Task: estimate the r2SCAN + T-matrix and Boltzmann transport result for a B(O) center in bixbyite indium oxide (charge +5, B relaxed off the site, like an interstitial beside a vacancy, no free-carrier scattering, 1e20 defects/cm³) (remark: this method missed its lab check on dopants that give free carriers).
Answer: avg. phonon-defect scattering rate (ΔM only, f = 0.5 THz) 3.1e-05 ns⁻¹, avg. phonon-defect scattering rate (ΔM only, f = 1 THz) 0.00047 ns⁻¹, avg. phonon-defect scattering rate (ΔM only, f = 1.5 THz) 0.0023 ns⁻¹, avg. phonon-defect scattering rate (ΔM only, f = 2 THz) 0.0070 ns⁻¹, avg. phonon-defect scattering rate (ΔM only, f = 3 THz) 0.025 ns⁻¹ and avg. phonon-defect scattering rate (ΔM only, f = 4 THz) 0.030 ns⁻¹